| crystal | symmetry | system | method | largest on-site spin moment [Bohr magnetons] |
|---|---|---|---|---|
| AlCoFe | P3m1 | neutral Fe(Co) defect (8-fold site), 36-atom supercell | r2SCAN | 2.901 |